First-principles data

Crystal & System & Functional & Remark & Result \\
\hline
Rh(100): cyclo[C(CH$_3$)(O)CHCCHCH]* → cyclo[C(CH$_3$)(O)CHCCCH]* + H* & - & rev-vdW-DF2 & not checked against measurements & reaction energy (each species adsorbed separately) 0.12 eV \\
bond-breaking step that turns adsorbed CH$_2$NC(CH$_3$)NCH into adsorbed CHNC(CH$_3$)NCH plus hydrogen adatom on Al/Ru-terminated RuAl(110) & - & RPBE//rev-vdW-DF2 & not checked against measurements & reaction energy (each species adsorbed separately) -0.29 eV \\
reaction Ti(N(CH3)2)Cl* → TiCl* + N(CH3)2* on Si/Ti-terminated Ti5Si3(0001) & - & optB88-vdW//rev-vdW-DF2 & this method puts whole depositions too far uphill; the program warned about an electronic state & reaction energy (each species adsorbed separately) 0.03 eV \\
surface reaction CH$_3$CH$_2$I* → CH$_3$CHI* + H* on the (0001) face of ruthenium at an initial methylcyclopentadienyl (MeCp) coverage of 1.9 nm⁻² & slab cell with a surface area of 1.59 nm² & r²SCAN+rVV10//rev-vdW-DF2 & not checked against measurements; an adsorbed state may be short-lived & reaction energy (each species adsorbed separately) 1.36 eV \\
reaction N$_2$O* → NO* + N* on Ir(111) precovered with 1.9 hfac per nm² & 1.61 nm² cell, hfac: hexafluoroacetylacetonate & rev-vdW-DF2 & not checked against measurements & reaction energy (each species adsorbed separately) -1.26 eV \\
Cl loss from SiCl$_4$* to give SiCl$_3$* and Cl* on the Si-terminated (112) facet of tetragonal-phase WSi$_2$ already covered by 4.8 Cl adatoms per nm² & slab cell with a surface area of 1.24 nm² & optB88-vdW//rev-vdW-DF2 & not checked against measurements; the surface itself rearranges; the layer rearranges into a higher form than its reference, and a lower one may exist & reaction energy (each species adsorbed separately) -0.26 eV \\
the reaction PH* → H* + P* on Mo/Si-terminated tetragonal MoSi2(110) & - & rev-vdW-DF2 & not checked against measurements & reaction energy (each species adsorbed separately) -0.72 eV \\
amorphous phase of As$_2$Se$_3$ & reaction Se-Se + H2 → Se-H + H-Se of one molecule with one Se-Se bond, mean from a sample of 3 typical bonds & r²SCAN on r²SCAN+rVV10 geometries & the same calculation in r2SCAN+rVV10 missed its lab check on reaction energies; a learned potential made the glass; many such bonds gave no path & reaction energy (from the free gas and the empty glass, negative if favourable) 0.22 eV \\
otherwise clean Ge(001)-2×1 with in-plane strain ε∥ = −1.5% & reaction BH2* → BH* + H* (decomposition of an adsorbed fragment; the group's H moves to a surface Ge atom that is three or more bonds from its site, and its B atom bonds to a surface Ge atom that is two bonds from its site) at the two atoms of one dimer (Ge-BH2 and Ge-H), in-plane supercell area 2.48 nm² & RPBE//r²SCAN+rVV10 & not checked against measurements; a state with two lone dangling bonds may have a lower, spin-polarized form; the surface rearranged as it relaxed & reaction energy 0.76 eV \\
bimolecular surface step Co(tmeda)Cl$_2$* + Si* → Co(tmeda)Cl* + SiCl* on Co(0001) & tmeda: tetramethylethylenediamine & RPBE//rev-vdW-DF2 & this method puts whole depositions too far uphill; a bond is so stretched that an adsorbate may be little more than its pieces; a pose with a barely broken bond is lower & reaction energy (each species adsorbed separately) -0.33 eV \\
bond cleavage in SiH$_4$* yielding SiH$_3$* and H* on the Co/Si-terminated (100) facet of CoSi decorated with Si adatoms at 13.7 nm⁻² & slab cell with a surface area of 1.17 nm² & optB88-vdW//rev-vdW-DF2 & not checked against measurements & reaction energy (each species adsorbed separately) -1.02 eV \\
SiH$_3$CH$_3$* → SiH$_2$CH$_3$* + H* step on Si-terminated TaSi$_2$(10-12) at a N(CH$_3$)$_2$ precoverage of 3.9 nm⁻² & slab cell with a surface area of 1.53 nm² & r²SCAN+rVV10//rev-vdW-DF2 & not checked against measurements; an adsorbed state may be short-lived; the surface itself rearranges & reaction energy (each species adsorbed separately) -1.06 eV \\
Langmuir–Hinshelwood step SiH$_4$* + Cl* → SiH$_3$* + HCl* on Cl-precovered (9.5 Cl per nm²), Si-terminated NiSi$_2$(111) & slab cell with a surface area of 1.15 nm² & RPBE//rev-vdW-DF2 & not checked against measurements; the surface itself rearranges; the layer rearranges into a higher form than its reference, and a lower one may exist & reaction energy (each species adsorbed separately) 0.81 eV \\
bond-breaking step that turns adsorbed CH$_3$C into adsorbed CH$_2$C plus hydrogen adatom on Hf/N-terminated HfN(100) & - & optB88-vdW//rev-vdW-DF2 & not checked against measurements & reaction energy (each species adsorbed separately) -0.29 eV \\
dissociation of adsorbed cyclo[C(CH$_2$)CHCHCHCH] into adsorbed cyclo[C(CH$_2$)CCHCHCH] and adsorbed H on the Al-terminated D023 ZrAl$_3$(110) slab & - & r²SCAN+rVV10//rev-vdW-DF2 & not checked against measurements & reaction energy (each species adsorbed separately) 0.38 eV \\
clean monoclinic ZrO$_2$ (-111) surface & reaction Zr(NMe2)4 → Zr(NMe2)3* + NMe2* (dissociative adsorption), A$_{cell}$ = 1.33 nm² & r²SCAN+rVV10 & not checked against measurements; other bonds change too & reaction energy (from the separated reactants to the product) -2.97 eV \\